Computed values

[RPBE//r2SCAN+rVV10] clean Si(001)-2×1, reaction GeH2(g) → GeH2* (addition to dangling bonds; the Ge atom bridges the two sites) at neighbouring atoms of two dimers in one row (bare Si and bare Si), 2.36 nm² cell (remark: r2SCAN+rVV10 missed its lab check on barriers; a barrierless path may exist; a lower path may exist; a state with two lone dangling bonds may have a lower, spin-polarized form): barrier height referenced to the adsorbed state = 0.86 eV, transition state energy with respect to the isolated reactants = -1.40 eV, reverse activation barrier E_a(rev) = 0.72 eV
[r2SCAN+rVV10] amorphous SiO2 surface with 1.4 free OH/nm², etch step (*O)3Si(OH) + HF(g) + HF(g) → (*O)3SiF + HF(g) + H2O(g) (HF replacing OH, with a second HF as the proton's relay), at the Si atom initially coordinated to four O atoms at 1.62, 1.63, 1.65 and 1.66 Å, breaking the 1.62 Å bond, 1.45 nm² supercell (remark: this method missed its lab check on barriers; a higher saddle may lie on the way; one patch of a glass that a learned potential made; one site of one small amorphous model; the surface is metastable, as it has a lower form): E_act (adsorbed reactants → TS) = 1.05 eV, barrier height relative to the separated reactants = -0.42 eV, reverse activation energy relative to the adsorbed products = 0.54 eV, effective barrier (largest energy rise from an earlier to a later state along the pathway, including desorption) = 1.07 eV